Relaxed structures from a DFT study of atomic H adsorbed on Ni-terminated δ-Ni2Si(100) (axes b < a < c) precovered with 2.9 CH2CHCH2 per nm²

They can include metastable forms and reference structures, such as a clean host or a free molecule. Learned potentials proposed many of the starting structures, and made any amorphous part.

A slab (C9H16Ni48Si24), relaxed in rev-vdW-DF2 with the first 32 atoms held:
97
Lattice="10.2355 0 0 -0.551 10.2207 0 0 0 22.5" pbc="T T F"
Ni 0.311 1.679 6
Ni 7.85 4.234 6
Ni 5.154 6.789 6
Ni 2.457 9.344 6
Ni 4.737 0.949 6.646
Ni 2.041 3.504 6.646
Ni 9.58 6.059 6.646
Ni 6.883 8.614 6.646
Si 9.008 0.055 6.872
Si 6.311 2.61 6.872
Si 3.615 5.165 6.872
Si 0.918 7.72 6.872
Si 2.542 1.332 7.232
Si -0.155 3.887 7.232
Si 7.384 6.443 7.232
Si 4.687 8.998 7.232
Ni 8.507 2.226 7.459
Ni 5.81 4.782 7.459
Ni 3.114 7.337 7.459
Ni 0.417 9.892 7.459
Ni 6.777 0.401 8.104
Ni 4.081 2.956 8.104
Ni 1.384 5.511 8.104
Ni 8.923 8.067 8.104
Ni 0.762 2.154 8.508
Ni 8.3 4.709 8.508
Ni 5.604 7.264 8.508
Ni 2.907 9.819 8.508
Ni 9.268 0.329 9.154
Ni 6.571 2.884 9.154
Ni 3.874 5.439 9.154
Ni 1.178 7.994 9.154
Si 9.827 6.322 9.241
Si 4.996 1.217 9.329
Si 2.295 3.77 9.313
Si 7.136 8.889 9.316
Si 8.743 2.483 9.748
Si 6.051 5.034 9.755
Si 3.36 7.599 9.764
Si 0.652 10.151 9.781
Ni 2.786 1.592 9.931
Ni 0.081 4.13 9.893
Ni 7.612 6.691 9.89
Ni 4.941 9.262 9.933
Ni 1.798 5.966 10.531
Ni 7.261 0.871 10.618
Ni 4.535 3.416 10.593
Ni 9.317 8.504 10.56
Ni 0.286 1.738 11.069
Ni 7.806 4.197 11.104
Ni 5.148 6.787 11.071
Ni 2.521 9.37 11.058
Ni 9.546 6.012 11.43
Ni 2.008 3.521 11.55
Ni 6.869 8.566 11.546
Ni 4.745 0.937 11.565
Si 0.866 7.708 11.941
Si 6.274 2.563 12.04
Si 3.557 5.141 11.951
Si 8.42 10.177 12.079
Si -0.192 3.882 12.205
Si 7.358 6.395 12.181
Ni 0.411 9.899 12.222
Si 2.542 1.349 12.25
Si 4.676 8.971 12.266
Ni 3.059 7.306 12.361
Ni 5.749 4.763 12.523
Ni 8.481 2.193 12.55
Ni 6.769 0.342 12.99
Ni 4.03 2.969 12.983
Ni 1.221 5.61 12.978
Ni 8.947 7.936 12.954
H 2.433 6.551 13.661
C 5.373 4.829 14.528
C 8.283 2.171 14.576
H 4.729 5.706 14.67
C 0.18 5.792 14.7
H 8.706 0.096 14.844
C 7.869 0.798 14.782
H 9.601 5.061 14.795
C -0.302 7.172 14.812
H 9.309 2.381 14.901
H 7.578 2.959 14.861
C 3.422 3.222 14.923
C 4.789 3.542 14.855
H 2.668 4.011 14.932
H 6.386 4.972 14.928
C 8.587 7.541 14.93
C 6.58 0.262 14.998
H 0.459 7.939 14.994
H 7.831 6.766 15.078
H 5.497 2.765 15.15
H 5.736 0.896 15.274
H 5.961 9.45 15.347
H 3.125 2.274 15.378
H 0.984 5.575 15.421
H 8.341 8.514 15.359

A slab (C9H16Ni48Si24), relaxed in rev-vdW-DF2 with the first 32 atoms held:
97
Lattice="10.2355 0 0 -0.551 10.2207 0 0 0 22.5" pbc="T T F"
Ni 0.311 1.679 6
Ni 7.85 4.234 6
Ni 5.154 6.789 6
Ni 2.457 9.344 6
Ni 4.737 0.949 6.646
Ni 2.041 3.504 6.646
Ni 9.58 6.059 6.646
Ni 6.883 8.614 6.646
Si 9.008 0.055 6.872
Si 6.311 2.61 6.872
Si 3.615 5.165 6.872
Si 0.918 7.72 6.872
Si 2.542 1.332 7.232
Si -0.155 3.887 7.232
Si 7.384 6.443 7.232
Si 4.687 8.998 7.232
Ni 8.507 2.226 7.459
Ni 5.81 4.782 7.459
Ni 3.114 7.337 7.459
Ni 0.417 9.892 7.459
Ni 6.777 0.401 8.104
Ni 4.081 2.956 8.104
Ni 1.384 5.511 8.104
Ni 8.923 8.067 8.104
Ni 0.762 2.154 8.508
Ni 8.3 4.709 8.508
Ni 5.604 7.264 8.508
Ni 2.907 9.819 8.508
Ni 9.268 0.329 9.154
Ni 6.571 2.884 9.154
Ni 3.874 5.439 9.154
Ni 1.178 7.994 9.154
Si 4.991 1.212 9.243
Si 2.293 3.779 9.335
Si 9.838 6.325 9.346
Si 7.138 8.889 9.321
Si 3.352 7.597 9.749
Si 8.754 2.487 9.773
Si 6.035 5.04 9.783
Si 0.66 10.13 9.75
Ni 2.773 1.578 9.881
Ni 7.626 6.711 9.923
Ni 4.928 9.247 9.908
Ni 0.094 4.144 9.957
Ni 7.213 0.866 10.551
Ni 4.48 3.38 10.562
Ni 1.866 5.977 10.622
Ni 9.358 8.547 10.612
Ni 0.36 1.65 11.009
Ni 7.904 4.32 10.993
Ni 5.111 6.833 11.084
Ni 2.411 9.299 11.117
Ni 4.692 0.904 11.428
Ni 2.028 3.444 11.575
Ni 9.577 6.059 11.591
Ni 6.84 8.612 11.553
Si 6.276 2.573 11.997
Si 0.878 7.687 12.037
Si 8.905 0.032 12.068
Si 3.587 5.058 12.093
Si 2.517 1.284 12.184
Ni 5.811 4.769 12.224
Si 4.63 8.976 12.218
Ni 8.499 2.241 12.255
Si -0.132 3.902 12.295
Si 7.378 6.453 12.25
Ni 0.344 9.882 12.528
Ni 3.071 7.281 12.568
Ni 6.633 0.447 12.922
Ni 4.146 2.811 12.969
Ni 1.389 5.464 13.007
Ni 8.859 8.083 13.008
H 9.264 3.004 13.466
C 0.022 9.923 14.541
C 2.844 7.167 14.597
H 10.175 0.582 14.711
H 3.924 0.735 14.754
C 6.076 0.969 14.774
C 4.719 1.49 14.79
C 2.399 5.807 14.824
H 3.209 5.079 14.909
H 3.883 7.354 14.895
H 2.167 7.977 14.885
C 9.668 8.637 14.868
H 1.044 10.056 14.921
C 4.333 2.82 15
C 1.088 5.31 15
C 8.299 8.33 14.964
H 7.555 9.127 14.999
H 6.833 1.679 15.135
H 0.137 7.85 15.142
H 0.25 5.964 15.246
H 3.304 3.007 15.321
H 5.083 3.549 15.32
H 0.976 4.278 15.341
H 5.598 10.211 15.273
H 8.004 7.38 15.416

A slab (C9H16Ni48Si24), relaxed in rev-vdW-DF2 with the first 32 atoms held:
97
Lattice="10.2355 0 0 -0.551 10.2207 0 0 0 22.5" pbc="T T F"
Ni 0.311 1.679 6
Ni 7.85 4.234 6
Ni 5.154 6.789 6
Ni 2.457 9.344 6
Ni 4.737 0.949 6.646
Ni 2.041 3.504 6.646
Ni 9.58 6.059 6.646
Ni 6.883 8.614 6.646
Si 9.008 0.055 6.872
Si 6.311 2.61 6.872
Si 3.615 5.165 6.872
Si 0.918 7.72 6.872
Si 2.542 1.332 7.232
Si -0.155 3.887 7.232
Si 7.384 6.443 7.232
Si 4.687 8.998 7.232
Ni 8.507 2.226 7.459
Ni 5.81 4.782 7.459
Ni 3.114 7.337 7.459
Ni 0.417 9.892 7.459
Ni 6.777 0.401 8.104
Ni 4.081 2.956 8.104
Ni 1.384 5.511 8.104
Ni 8.923 8.067 8.104
Ni 0.762 2.154 8.508
Ni 8.3 4.709 8.508
Ni 5.604 7.264 8.508
Ni 2.907 9.819 8.508
Ni 9.268 0.329 9.154
Ni 6.571 2.884 9.154
Ni 3.874 5.439 9.154
Ni 1.178 7.994 9.154
Si 9.827 6.321 9.246
Si 4.983 1.222 9.341
Si 2.297 3.764 9.324
Si 7.134 8.888 9.327
Si 8.753 2.474 9.734
Si 6.046 5.027 9.789
Si 3.359 7.599 9.759
Si 0.653 10.148 9.762
Ni 0.087 4.14 9.896
Ni 7.603 6.684 9.906
Ni 4.944 9.271 9.926
Ni 2.768 1.585 9.981
Ni 1.846 5.94 10.549
Ni 9.289 8.479 10.537
Ni 7.236 0.895 10.626
Ni 4.491 3.404 10.559
Ni 0.308 1.756 11.054
Ni 7.928 4.178 11.08
Ni 5.156 6.874 11.06
Ni 2.545 9.376 11.057
Ni 9.57 6.029 11.441
Ni 4.699 0.972 11.584
Ni 2.034 3.528 11.575
Ni 6.879 8.609 11.574
Si 0.906 7.695 11.901
Si 6.288 2.588 12.05
Si 3.578 5.143 12.1
Ni 0.393 9.868 12.099
Si 8.419 10.204 12.088
Si -0.144 3.88 12.226
Ni 5.839 4.819 12.193
Si 7.422 6.454 12.221
Si 4.673 9.018 12.256
Si 2.483 1.355 12.364
Ni 3.09 7.318 12.387
Ni 8.511 2.179 12.572
Ni 4.156 3.044 12.945
Ni 6.745 0.393 13.003
Ni 1.242 5.612 12.993
Ni 9.02 7.992 12.962
H 2.482 6.519 13.666
C 2.345 1.379 14.334
C 8.474 1.871 14.591
H 1.445 1.964 14.577
H 2.265 0.36 14.743
C 3.616 2.059 14.714
C 0.231 5.837 14.734
H 9.297 1.183 14.825
C 7.136 1.374 14.842
H 9.585 5.19 14.838
C -0.096 7.258 14.818
H 4.453 1.397 14.938
H 8.654 2.892 14.95
C 3.76 3.427 14.934
H 0.761 7.938 14.897
C 6.737 0.031 14.998
H 6.377 2.15 14.988
H 2.882 4.074 14.996
C 8.868 7.818 14.989
H 8.018 7.178 15.242
H 6.923 9.467 15.159
H 8.819 8.85 15.346
H 4.673 3.817 15.391
H 1.024 5.546 15.44
H 5.19 10.038 15.392

A slab (C9H16Ni48Si24), relaxed in rev-vdW-DF2 with the first 32 atoms held:
97
Lattice="10.2355 0 0 -0.551 10.2207 0 0 0 22.5" pbc="T T F"
Ni 0.311 1.679 6
Ni 7.85 4.234 6
Ni 5.154 6.789 6
Ni 2.457 9.344 6
Ni 4.737 0.949 6.646
Ni 2.041 3.504 6.646
Ni 9.58 6.059 6.646
Ni 6.883 8.614 6.646
Si 9.008 0.055 6.872
Si 6.311 2.61 6.872
Si 3.615 5.165 6.872
Si 0.918 7.72 6.872
Si 2.542 1.332 7.232
Si -0.155 3.887 7.232
Si 7.384 6.443 7.232
Si 4.687 8.998 7.232
Ni 8.507 2.226 7.459
Ni 5.81 4.782 7.459
Ni 3.114 7.337 7.459
Ni 0.417 9.892 7.459
Ni 6.777 0.401 8.104
Ni 4.081 2.956 8.104
Ni 1.384 5.511 8.104
Ni 8.923 8.067 8.104
Ni 0.762 2.154 8.508
Ni 8.3 4.709 8.508
Ni 5.604 7.264 8.508
Ni 2.907 9.819 8.508
Ni 9.268 0.329 9.154
Ni 6.571 2.884 9.154
Ni 3.874 5.439 9.154
Ni 1.178 7.994 9.154
Si 2.289 3.774 9.244
Si 4.993 1.21 9.332
Si 9.834 6.338 9.357
Si 7.141 8.876 9.352
Si 8.748 2.488 9.739
Si 6.052 5.029 9.758
Si 3.348 7.586 9.787
Si 0.637 10.129 9.797
Ni 2.764 1.574 9.897
Ni 0.086 4.153 9.897
Ni 4.939 9.261 9.944
Ni 7.628 6.685 9.972
Ni 4.466 3.349 10.503
Ni 7.247 0.885 10.62
Ni 1.771 6.014 10.62
Ni 9.35 8.477 10.585
Ni 5.225 6.872 11.001
Ni 2.538 9.423 10.982
Ni 0.262 1.726 11.085
Ni 7.91 4.229 11.052
Ni 2.012 3.485 11.434
Ni 4.719 0.957 11.581
Ni 9.551 6.049 11.611
Ni 6.894 8.597 11.602
Si 3.56 5.173 11.971
Si 9.001 0.039 12.057
Si 6.244 2.586 12.066
Ni 5.756 4.759 12.09
Si 2.534 1.35 12.225
Si -0.169 3.886 12.208
Ni 0.467 9.866 12.2
Ni 3.105 7.374 12.293
Si 0.86 7.597 12.324
Si 4.731 9.025 12.296
Si 7.361 6.405 12.376
Ni 8.463 2.228 12.558
Ni 3.979 3.06 12.908
Ni 6.76 0.428 13.012
Ni 1.448 5.363 13.017
Ni 8.951 8.179 12.986
H 3.872 8.171 13.482
C 7.373 6.288 14.351
C 8.155 2.229 14.57
H 8.063 5.473 14.617
H 6.366 6.086 14.747
C 7.881 7.642 14.712
H 7.484 3.074 14.771
H 1.383 3.242 14.786
C 3.514 3.599 14.782
C 2.133 4.041 14.823
H 7.11 8.405 14.834
C 7.62 0.914 14.867
H 9.178 2.394 14.931
C 6.258 0.572 14.98
C 1.668 5.346 15.042
C 9.202 7.964 15.017
H 8.364 0.144 15.091
H 5.504 1.357 15.062
H 4.241 4.351 15.118
H -0.294 7.183 15.188
H 3.659 2.626 15.277
H 2.369 6.127 15.349
H 0.639 5.455 15.396
H 9.443 8.942 15.439
H 5.434 9.831 15.421

A slab (C9H16Ni48Si24), relaxed in rev-vdW-DF2 with the first 32 atoms held:
97
Lattice="10.2355 0 0 -0.551 10.2207 0 0 0 22.5" pbc="T T F"
Ni 0.311 1.679 6
Ni 7.85 4.234 6
Ni 5.154 6.789 6
Ni 2.457 9.344 6
Ni 4.737 0.949 6.646
Ni 2.041 3.504 6.646
Ni 9.58 6.059 6.646
Ni 6.883 8.614 6.646
Si 9.008 0.055 6.872
Si 6.311 2.61 6.872
Si 3.615 5.165 6.872
Si 0.918 7.72 6.872
Si 2.542 1.332 7.232
Si -0.155 3.887 7.232
Si 7.384 6.443 7.232
Si 4.687 8.998 7.232
Ni 8.507 2.226 7.459
Ni 5.81 4.782 7.459
Ni 3.114 7.337 7.459
Ni 0.417 9.892 7.459
Ni 6.777 0.401 8.104
Ni 4.081 2.956 8.104
Ni 1.384 5.511 8.104
Ni 8.923 8.067 8.104
Ni 0.762 2.154 8.508
Ni 8.3 4.709 8.508
Ni 5.604 7.264 8.508
Ni 2.907 9.819 8.508
Ni 9.268 0.329 9.154
Ni 6.571 2.884 9.154
Ni 3.874 5.439 9.154
Ni 1.178 7.994 9.154
Si 9.829 6.321 9.233
Si 4.995 1.218 9.329
Si 2.293 3.771 9.316
Si 7.137 8.89 9.314
Si 8.744 2.481 9.748
Si 6.054 5.033 9.754
Si 3.359 7.599 9.764
Si 0.651 10.153 9.786
Ni 2.785 1.594 9.931
Ni 0.079 4.13 9.899
Ni 7.617 6.693 9.883
Ni 4.941 9.264 9.926
Ni 1.796 5.964 10.534
Ni 7.26 0.865 10.62
Ni 4.534 3.417 10.591
Ni 9.322 8.506 10.557
Ni 0.283 1.737 11.082
Ni 7.813 4.192 11.11
Ni 5.161 6.787 11.059
Ni 2.522 9.382 11.053
Ni 9.555 6.019 11.424
Ni 6.872 8.568 11.544
Ni 4.744 0.945 11.565
Ni 2.002 3.529 11.557
Si 3.561 5.145 11.947
Si 0.874 7.711 11.948
Si 6.276 2.566 12.04
Si 8.423 10.171 12.094
Si -0.199 3.889 12.215
Si 7.357 6.392 12.163
Ni 0.414 9.898 12.236
Si 2.539 1.358 12.251
Ni 3.076 7.32 12.325
Si 4.685 8.98 12.257
Ni 5.751 4.764 12.52
Ni 8.477 2.179 12.56
Ni 8.974 7.921 12.948
Ni 6.766 0.34 12.995
Ni 4.029 2.977 12.984
Ni 1.243 5.631 12.993
H 2.594 6.392 13.58
C 5.378 4.829 14.525
C 8.242 2.093 14.586
H 4.736 5.707 14.665
H 8.556 5.831 14.653
C 7.801 0.73 14.811
C 0.473 5.962 14.84
C 9.381 6.546 14.761
H 8.615 0.005 14.898
H 9.276 2.284 14.9
H 7.556 2.898 14.871
C 3.42 3.233 14.924
C 4.789 3.545 14.857
H 2.672 4.028 14.934
H 6.39 4.973 14.928
C 6.494 0.231 14.998
C 9.046 7.889 14.984
H 5.655 0.886 15.239
H 5.493 2.766 15.158
H 0.46 4.948 15.264
H 1.198 6.609 15.349
H 8.01 8.12 15.253
H 5.834 9.423 15.347
H 3.117 2.288 15.38
H -0.424 8.572 15.365

A slab (C9H15Ni48Si24), relaxed in rev-vdW-DF2 with the first 32 atoms held:
96
Lattice="10.2355 0 0 -0.551 10.2207 0 0 0 22.5" pbc="T T F"
Ni 0.311 1.679 6
Ni 7.85 4.234 6
Ni 5.154 6.789 6
Ni 2.457 9.344 6
Ni 4.737 0.949 6.646
Ni 2.041 3.504 6.646
Ni 9.58 6.059 6.646
Ni 6.883 8.614 6.646
Si 9.008 0.055 6.872
Si 6.311 2.61 6.872
Si 3.615 5.165 6.872
Si 0.918 7.72 6.872
Si 2.542 1.332 7.232
Si -0.155 3.887 7.232
Si 7.384 6.443 7.232
Si 4.687 8.998 7.232
Ni 8.507 2.226 7.459
Ni 5.81 4.782 7.459
Ni 3.114 7.337 7.459
Ni 0.417 9.892 7.459
Ni 6.777 0.401 8.104
Ni 4.081 2.956 8.104
Ni 1.384 5.511 8.104
Ni 8.923 8.067 8.104
Ni 0.762 2.154 8.508
Ni 8.3 4.709 8.508
Ni 5.604 7.264 8.508
Ni 2.907 9.819 8.508
Ni 9.268 0.329 9.154
Ni 6.571 2.884 9.154
Ni 3.874 5.439 9.154
Ni 1.178 7.994 9.154
Si 9.829 6.321 9.249
Si 4.994 1.22 9.326
Si 2.295 3.775 9.315
Si 7.141 8.886 9.314
Si 8.74 2.48 9.752
Si 6.048 5.029 9.753
Si 3.357 7.595 9.774
Si 0.65 10.148 9.78
Ni 2.786 1.597 9.923
Ni 0.078 4.125 9.902
Ni 7.61 6.688 9.889
Ni 4.941 9.26 9.923
Ni 1.791 5.95 10.52
Ni 7.254 0.861 10.618
Ni 4.518 3.446 10.611
Ni 9.337 8.486 10.563
Ni 2.522 9.426 11.041
Ni 0.275 1.72 11.079
Ni 7.793 4.185 11.108
Ni 5.19 6.773 11.062
Ni 9.522 5.996 11.434
Ni 2.001 3.5 11.544
Ni 6.88 8.566 11.541
Ni 4.752 0.954 11.562
Si 6.27 2.573 12.039
Si 3.514 5.142 12.049
Si 0.865 7.677 11.986
Si 8.432 10.169 12.077
Si 2.538 1.343 12.244
Si 10.025 3.858 12.21
Si 7.356 6.39 12.195
Ni 3.087 7.345 12.205
Si 4.696 8.991 12.246
Ni 0.42 9.879 12.227
Ni 5.736 4.763 12.541
Ni 8.466 2.17 12.558
Ni 1.232 5.561 12.899
Ni 6.773 0.335 12.998
Ni 4.016 2.96 12.998
Ni 8.945 7.925 12.962
C 8.259 2.072 14.586
C 5.402 4.79 14.554
H 4.772 5.672 14.727
C 0.526 6.005 14.721
C 7.829 0.705 14.803
C -0.191 7.283 14.805
H 9.295 2.267 14.891
H 7.571 2.87 14.884
C 4.807 3.504 14.867
H 6.422 4.914 14.94
C 8.655 7.417 14.927
H 8.102 10.208 14.868
C 6.529 0.192 15.003
C 3.438 3.192 14.951
H 2.688 3.984 14.985
H -0.091 5.157 15.05
H 0.426 8.175 14.967
H 5.511 2.714 15.137
H 8.051 6.518 15.075
H 5.691 0.838 15.271
H 1.484 6.039 15.265
H 5.884 9.377 15.335
H 3.143 2.24 15.397
H 8.236 8.329 15.358
